First-principles data

Formula & Symmetry & Case & Method & Result \\
\hline
ordered GaP₀.₅As₀.₂₅Sb₀.₂₅ & Cm & +0.75% shear strain between [100] and [010] & PBE & elastic strain energy 0.126 meV/atom; shear stress τ 0.246 GPa \\
Y₃Ni₃Ga₈ & Cm & - & PBE & a 15.55 Å; b lattice parameter 4.152 Å; c-axis length 9.579 Å; conventional-cell β 127.2 ° \\